Simulation summary

We ran HSE06+D3 on C₆H₅BrN₂ (P1̄) (at a pressure of 4 GPa) and found that its computed minimum vertical band gap is 2.874 eV. We ran DFT (r2SCAN) on VCsN₂ (Fd3̄m) (-1% uniaxial deformation along [110]) and found that its average volume per atom is 18.0 Å³ per atom.